Calculated properties

We ran r²SCAN on ZrTi7Se8 in Cm (remark: doubtful: the cells may differ in a second way, such as a distortion that only some of them made, so their differences needn't come from the stated change) and found that its formation energy referenced to the Pnma phases of TiSe and ZrSe is 8.358 meV atom⁻¹.